Compound, Space group, Case, Method, Remark, Result
diamond-cubic germanium, Fd-3m, "(V_Ge + F_i) complex, at the measured lattice, charge 0, spin 1/2, about Cs symmetry, nucleus: Ge with 3 Ge at 2.43 to 2.46 Å and 1 F at 2.80 Å, with the most spin", PBEsol on HSE06 geometries, sensitive to the k-mesh, ∫(ρ↑ − ρ↓) dV over the atom's Voronoi cell 0.371 electrons
wurtzite aluminum nitride, P63mc, "(Si_Al + V_N) complex, charge +1, spin 1/2, about Cs symmetry, nucleus: Al with 4 N at 1.88 to 1.90 Å, 6.3 Å from the atom with the most spin, mean of 2 alike", HSE06, -, e²qQ/h of ²⁷Al 1.54 MHz; EFG asymmetry parameter η 0.32; ∫(ρ↑ − ρ↓) dV over the atom's Voronoi cell 0.005 electrons; PAW-sphere s spin population of the atom 0.002 electrons; p-projected spin magnetization within the atom's PAW sphere 0.003 electrons; d-orbital spin population in the atom's PAW sphere 0.001 electrons
"TiN(111), with a full layer of NH in the places of the next N", -, "reaction N-H* + AlMe2(OiPr) → N-AlMe(OiPr)* + CH4 (first ligand exchange), 0.93 nm² cell", rev-vdW-DF2//r2SCAN+rVV10, r2SCAN+rVV10 missed its lab check on barriers, "energy barrier measured from the adsorbed state 0.79 eV; ΔE‡ measured from the infinitely separated reactants -0.37 eV; reverse activation barrier measured from the adsorbed final state 1.88 eV; overall reaction barrier, maximum energy rise from any state to a subsequent state, including product desorption 0.79 eV"
zircon (ZrSiO4), -, "(N_O + P_Si) complex, charge +1, spin 1/2, about Cs symmetry, nucleus: Zr with 7 O at 2.12 to 2.42 Å and 1 N at 2.33 Å, 2.33 Å from the atom with the most spin", HSE06, the isotropic part is numerically unsure by about 3 MHz; the isotropic part lacks core polarization, ⁹¹Zr Fermi contact term A_iso 8.05 MHz
β-Ga2O3, C2/m, "Fe on Ga's site next to interstitial H, in its lowest form at each charge", HSE06, the supercell may bias an open shell's anisotropy; not checked against measurements, "lowest principal value of the force dipole tensor at defect charge q = 0 (positive when it dilates the crystal) 3.1 eV; P_2 (q = 0), elastic dipole tensor eigenvalue with P_1 ≤ P_2 ≤ P_3 (positive for expansion) 8.5 eV; largest principal value of the elastic dipole tensor in charge state 0 (positive for lattice expansion) 9.2 eV"
ruthenium monosilicide, Pm-3m, "vacancy-mediated titanium diffusion, on Ru's site, paired with a vacancy of Ru", optB86b-vdW on r2SCAN geometries, not checked against measurements, binding energy of the solute–vacancy pair (positive values mean binding) 0.14 eV
hydrogen-free a-SiOC containing 9 at.% carbon (Si42C10O64 cell), -, "reaction Si-C + HBr → Si-Br + H-C of one molecule with one Si-C bond, at one 1.89 Å bond picked as typical, with the attacked Si bonded to 3 O and 1 C, and the leaving C to 4 Si at angles of 107°, 114° and 117° to the bond, in the product", r2SCAN+rVV10, the glass is a bond-switching model; the molecule splits at another bond first, QTAIM charge of the attacked Si center 3.10 e; Bader effective charge of the departing C atom -2.06 e; AIM charge on the bromine atom from the reactant molecule -0.64 e; transferred-H Bader charge -0.05 e
otherwise clean pseudomorphic Si0.5Ge0.5(001)-2×1 on Si (−2.0% in-plane strain), -, "reaction SbH* → Sb* + H* (decomposition of an adsorbed fragment; the group's H moves to a surface Ge atom that is bonded to its site) bridging neighbouring atoms of two dimers in one row (Si and Si), 2.36 nm² cell", transition-state theory on r2SCAN+rVV10, this method missed its lab check on barriers; one random arrangement of the alloy; the reference surface relaxed to a lower form, base-10 logarithm of the barrier-crossing rate constant in s⁻¹ at 400 °C 8.6; base-10 logarithm of the barrier-crossing rate constant in s⁻¹ at 600 °C 9.5; base-10 logarithm of the barrier-crossing rate constant in s⁻¹ at 800 °C 10.1; base-10 logarithm of the barrier-crossing rate constant in s⁻¹ at 1000 °C 10.5
the reaction cyclo[C(CHCH2)CH(O)CHCHCH]* + O* → cyclo[C(CHCH)CH(O)CHCHCH]* + OH* on Rh(100), -, -, rev-vdW-DF2, -, "breaking C-H bond distance at the TS 1.46 Å; d_TS(H-O), forming bond 1.17 Å; magnitude of the TS imaginary frequency with the slab atoms held fixed 1236 cm^-1; net adsorbate charge at the transition state from Bader analysis -1.34 e; zero-point energy correction to the forward activation energy -0.21 eV"
the reaction Ni(EtCp)2* → Ni(cyclo[C(CHCH3)CHCHCHCH])(EtCp)* + H* on Ni/Si-terminated NiSi(111) precovered with 2.6 H per nm², -, 1.54 nm² cell, optB88-vdW//rev-vdW-DF2, the same calculation in rev-vdW-DF2 missed its lab check on clean surfaces' barriers, "forward activation barrier from the adsorbed reactant 0.94 eV; ΔΔE_TS (covered − clean, each vs. gas phase) 0.34 eV"
alpha-gallium nitride, -, "(Al_Ga + Li_Ga) complex, charge 0, spin 1, about C1 symmetry, nucleus: N with 3 Ga at 1.95 Å and 1 Li at 2.32 Å, with the most spin, mean of 2 alike", DD-PBE0 on HSE06 geometries, -, ¹⁴N Fermi contact hyperfine constant 11.8 MHz; ¹⁴N anisotropic hyperfine constant b (A∥ = a + 2b) 16.7 MHz; ¹⁴N nuclear quadrupole coupling constant 3.92 MHz; ∫(ρ↑ − ρ↓) dV over the atom's Voronoi cell 0.720 electrons
"hydroxylated Al2O3(0001) of the α phase, with 15.3 bridging OH groups per nm²", -, "reaction O-Al(NMe2)2* + H2O → O-Al(NMe2)(OH)* + HNMe2 (co-reactant's ligand exchange; following O-H* + Al(NMe2)3 → O-Al(NMe2)2* + HNMe2; the grafted Al is bonded to one O and one OH of the surface), 1.37 nm² cell", HSE06-D3(BJ)//r2SCAN+rVV10, r2SCAN+rVV10 missed its lab check on barriers, reaction barrier measured from an intermediate 0.40 eV; energy of the activated complex with the isolated reactants taken as zero -0.32 eV; E(TS) − E(adsorbed products) 0.93 eV; effective barrier with desorption included (largest climb from any state to a later one along the reaction path) 0.72 eV
low quartz (silica), -, "B_i defect, net spin 1 μB at charge 0 and 0 μB at charge -1, in a metastable form at charge 0", HISS, one charge is never the lowest (negative U); this method missed its lab check, ε(0/−) − E_v 5.02 eV; E_c − ε(0/−) 3.96 eV
HZO, Pc, "(N_O + N_O) complex, polar orthorhombic phase, Hf and Zr in alternate (001) planes, charge -1, spin 1/2, on the O site with 2 Hf and 1 Zr at a mean 2.11 Å and the O site with 2 Hf and 2 Zr at a mean 2.19 Å, about C1 symmetry", DD-PBE0 on HSE06 geometries, this charge is never the stable one, total hafnium spin population 0.00 electrons; total nitrogen spin population 0.87 electrons; total oxygen spin population 0.14 electrons; total zirconium spin population -0.01 electrons
monoclinic HfO2, P21/c, "N on O's site next to Sn on Hf's site, in its lowest form at each charge", DD-r2SCAN, not checked against measurements, "relaxation volume in charge state -1 with the Fermi level at the valence band maximum 4.7 Å3; defect relaxation volume in charge state -1 at E_F = E_CBM 3.4 Å3; gradient of formation energy against tensile biaxial strain, (001) plane, charge -1, p-type limit (E_F at VBM) -21 meV/%; strain coefficient of the formation energy for uniaxial stress along [100], tension positive, charge state q = -1, E_F = VBM -71 meV/%"
reaction Ir(EtCp)(chd)* → Ir(cyclo[C(CHCH3)CHCHCHCH])(chd)* + H* on Ir(211) precovered with 1.6 (EtCp) per nm², -, "1.82 nm² cell, chd: 1,3-cyclohexadiene", harmonic transition-state theory on optB88-vdW//rev-vdW-DF2, "the same calculation in rev-vdW-DF2 missed its lab check on clean surfaces' barriers; may be too fast, as any rise to the separated fragments isn't counted", "log10(reaction probability per collision from the gas) at 300 °C, site blocking by the layer ignored 0.0"
MgZnO2, Pmc21, "Ni on Zn's site, an ordered alloy", r2SCAN with HSE06 band edges, this method missed its lab check on levels, "zero-phonon transition energy for electron capture by the q = +1 defect 2.08 eV; relaxation energy E_rel (electron capture, initial charge +1) 0.95 eV; average phonon energy for electron capture in charge state +1 66 meV; lower bound on the Huang–Rhys factor S for electron capture in charge state +1 14.3; classical CC-diagram barrier to nonradiative electron trapping by a defect of charge +1 0.34 eV; spectral width of the emission at T = 300 K (e⁻ capture, initial q = +1) 0.64 eV"
protonolysis reaction Pt(CH3)2(CO)2(g) + HI(g) → Pt(CH3)I(CO)2(g) + CH4(g), -, -, ωB97X-D3(BJ), -, activation entropy ΔS‡ at 298 K and 1 bar for the singlet pathway from isolated reactants -147.4 J/(mol K); zero-point vibrational energy contribution to the enthalpy of activation from separated reactants along the singlet path 1.7 kJ/mol
gaseous OAc, -, name: the neutral radical of the acetato ligand, binary-encounter-Bethe (BEB) theory on G0W0 levels//ωB97X-D3(BJ), this method missed its lab check, maximum of the total ionization cross section σ_ion(E) for electron collisions 7.47 Å²
vanadium nitride, Fm-3m, "in shear on (001) along [110], other stresses relaxed", r2SCAN, "in r2SCAN the structure is unstable, or nearly so, even before it's strained; run without spin, though a magnetic state lies lower at the highest stress", volume strain ε_V under 1.4% applied shear strain 0.0 %; volume strain ε_V under 3.5% applied shear strain 0.0 %; volume strain ε_V under 7% applied shear strain 0.0 %; volume strain ε_V under 10.5% applied shear strain 0.0 %; volume strain ε_V under 14% applied shear strain 0.0 %; volume strain ε_V under 17.5% applied shear strain 0.0 %
rhodium silicide, Pnma, "vacancy-mediated cobalt diffusion, on Rh's site, paired with a vacancy of Rh, axes b < a < c", RPBE on r2SCAN geometries, -, Co magnetic moment in the lowest-energy configuration 0.67 Bohr magnetons
luzonite AlAs4Ga3, P-43m, "Pt_Ga defect, an ordered alloy", r2SCAN, this charge state isn't settled, "Q_Bader(Pt), q = +1 -0.32 e; Q_Bader(Pt), q = 0 -0.33 e; Q_Bader(Pt), q = -1 -0.37 e"
"Hf-site co-substituted SrHfO3 perovskite (1 In + 1 Nb, 8-f.u. cell)", -, "lowest arrangement found, stress-free, space group P-1", PBEsol, not checked against measurements, "lowest zone-centre optical mode frequency (40-atom cell, LO–TO splitting neglected) 64 cm^-1; highest optic-mode wavenumber at the Brillouin-zone centre (cell of 40 atoms, LO–TO splitting omitted) 804 cm^-1"
C, Fd-3m, "Pd on C's site, charge -1, spin 3/2, about Td symmetry, nucleus: C with 4 C at 1.54 Å, 4.62 Å from the atom with the most spin, mean of 4 alike", PBEsol on HSE06 geometries, -, carbon-13 contact hyperfine coupling 2.61 MHz; ¹³C anisotropic hyperfine parameter b (A∥ = a + 2b) 0.12 MHz; ∫(ρ↑ − ρ↓) dV over the atom's Voronoi cell 0.002 electrons